First-principles data

Calculations on Ni4Cu2Ag [Amm2] with r2SCAN meta-GGA yield an Ag–neighbour distance averaged over the 12 closest atoms of 2.610 angstrom.
Calculations on the (0001) surface of Ag2Al3 [R-3m] (10.8 Å film) with HSE06 hybrid DFT yield a near-Fermi-level density of states (DOS, window half-width ≈ 0.2 eV) of 0.332 states/eV per atom.
Calculations on the (110) surface of Nb8In [I4/mmm] (6.9 Å film) with PET-OMat-S (machine-learned potential) yield an E_surf of 2.24 J/m^2.
Calculations on Mg2ZnN2 [C2/m] with rev-vdW-DF2 (remark: doubtful) yield a hole conductivity effective mass (directional harmonic mean) of 0.410 m₀.
With PET-OMat-S (machine-learned potential), we obtain for TaIrNiZn [I-4m2] a minimum optical phonon frequency ω_min at the Γ point (imaginary modes negative) of 125.9 cm-1.
Calculations on a neutral vacant Au site in ScNi2Au [P4/mmm] (32-atom cell, μ_i = μ_i(pure element)) with HSE06 hybrid DFT (remark: doubtful: it includes the strain energy of another functional's geometry) yield a defect formation enthalpy ΔH_f of 1.93 eV.
With r2SCAN meta-GGA, we obtain for a neutral vacant S site in Cu2HgSiS2Se2 [C2] (32-atom simulation cell) a mean outward displacement of first-shell atoms from the defect site of 0.366 angstrom and a largest host-atom relaxation distance of 2.137 angstrom.
With HSE06 hybrid DFT, we obtain for a (11-20)-oriented CdGa2HfO6 surface [P-3m1] (6.8 Å thick) an ionisation energy of 6.58 eV.
With SevenNet-l3i5 (machine-learned potential), we obtain for a Cd dopant on a Zn site in Ca3Cu2Zn2Sb4 [P-3m1] (1-in-6 replacement) a substitution energy of 0.06 eV.
Calculations on a neutral Cu vacancy (8-fold site) in Sr5Cu3 [Fmmm] (32-atom cell) with r2SCAN+SOC yield a near-Fermi-level density of states (DOS, window half-width ≈ 0.4 eV) of 0.717 states/eV per atom.
Calculations on Sb substituting for Sn (9-fold site) in Ca3Ni2Sn4 [C2/m] (1 in 16) with rVV10 (remark: doubtful: it includes the strain energy of another functional's geometry) yield a substitution energy of -0.28 eV.
With MACE-MPA-0 (machine-learned potential), we obtain for a Pb dopant on a Ge site in copper germanium sulphide [Imm2] (1-in-5 replacement) a substitution energy of 0.70 eV.
Calculations on Cs4HBr3 [Cmmm] with SOGGA yield a computed largest E_g near the Fermi energy of 3.046 eV and a computed energy gap between occupied and unoccupied states of 3.046 eV.
Calculations on an Y dopant on a Sc site in Sc4C3 [I-43d] (1-in-32 replacement) with HSE06 hybrid DFT yield a computed largest E_g near the Fermi energy of 1.032 eV and a computed energy gap between occupied and unoccupied states of 1.032 eV.
With SevenNet-l3i5 (machine-learned potential), we obtain for a (10-10)-oriented U4ReOsAl6 surface [P-3m1] (4.5 Å thick) an E_surf of 1.34 J/m^2.
With r2SCAN meta-GGA, we obtain for a S dopant on a N site (site 2 of 2) in magnesium carbodiimide [Pnma] (1-in-16 replacement) a total spin moment m_s of the cell of 1 Bohr magnetons and a highest spin moment of any atom of 0.167 Bohr magnetons.
With GGA-PBEsol, we obtain for a Sb dopant on a Zn site in Zn2HfO4 [C2/m] (1-in-10 replacement) a total spin moment m_s of the cell of 1 Bohr magnetons and a highest spin moment of any atom of 0.134 Bohr magnetons.
Calculations on a Sr dopant on a Mg site in CaMgRuH6 [F-43m] (1-in-8 replacement) with PBEsol+DMFT yield a maximum dynamically screened moment of a d shell in the paramagnetic state of 0.030 Bohr magnetons and a maximum instantaneous local moment of a d shell of 1.205 Bohr magnetons.
Calculations on CsKNa10As4 [C2/m] with GGA-PBEsol yield a Cs–neighbour distance averaged over the 8 closest atoms of 3.819 angstrom and a K–neighbour distance averaged over the 8 closest atoms of 3.801 angstrom.
Calculations on a (1 0 0)-oriented Sc5AsSe4 surface [Immm] (7.6 Å thick) with PET-OMAD-S (machine-learned potential) yield an E_surf of 1.07 J/m^2.
Calculations on a neutral Ga antisite on the Zn site (4-fold site) in Ba2Pd4Zn3Ga [P-4m2] (30-atom simulation cell) with r2SCAN meta-GGA yield a near-Fermi-level density of states (DOS, window half-width ≈ 0.4 eV) of 0.444 states/eV per atom.
Calculations on a (1 0 0)-oriented Gd2S3-type scandium(III) oxide surface (11.2 Å thick) with DFT-LDA yield an ionisation energy of 6.76 eV.
With r2SCAN meta-GGA, we obtain for YZn2Ge2 [Cmcm] a unit-cell edge length a of 3.982 angstrom, a cell length b of 23.20 angstrom, a cell parameter along the c axis of 3.975 angstrom, a density ρ of 6.600 g/cm³, a ⟨d_NN⟩ of 2.708 angstrom and a shortest interatomic contact of 2.580 angstrom.
Calculations on a neutral vacant Se site in Sc6GeSe2S3 [C2/m] (36-atom cell, μ_i = μ_i(pure element)) with HSE06 hybrid DFT (remark: doubtful: it includes the strain energy of another functional's geometry) yield a defect formation enthalpy ΔH_f of 3.89 eV.
With HSE06 hybrid DFT, we obtain for a (1 1 0)-oriented NbGa surface [I41/amd] (7.7 Å thick) a workfunction of 4.62 eV.
With HSE12s, we obtain for a (1 0 0)-oriented Co3Ni surface [Pmmn] (6.0 Å thick) (remark: doubtful: the cells may be in different spin or electronic states, so their differences needn't come from the stated change) a near-Fermi-level density of states (DOS, window half-width ≈ 0.2 eV) of 0.218 states/eV per atom, a spin polarization near E_F of 9.19 % and a highest spin moment of any atom of 2.351 Bohr magnetons.
Calculations on a (10-10)-oriented Ti2InN MAX phase surface (7.9 Å thick) with HISS yield a computed band gap of 0.00 eV. In experiments on bulk Ti2InN (Cr2AlC type, P63/mmc), the band gap is 0 eV (a metal, no gap).
Calculations on a neutral Hf vacancy (14-fold site) in Hf4O [R-3] (30-atom cell, O-rich) with r2SCAN meta-GGA yield a defect formation enthalpy ΔH_f of 1.38 eV.
With BEEF-vdW, we obtain for Ca2Cu4Zn3Al [P-4m2] a near-Fermi-level density of states (DOS, window half-width ≈ 0.4 eV) of 0.451 states/eV per atom.
With BEEF-vdW, we obtain for a 2D sheet of Pt2SSe3 [Cm] (2-layer stack) (remark: doubtful) an ionisation energy of 5.69 eV.
With r2SCAN+rVV10, we obtain for a Pb dopant on a Si site in RbAu3Si [R3] (1-in-7 replacement) a substitution energy of 0.78 eV.
Calculations on HfMn5O6 [P-6] with HSE06 hybrid DFT (remark: not the ground state) yield a computed band gap of 0.00 eV.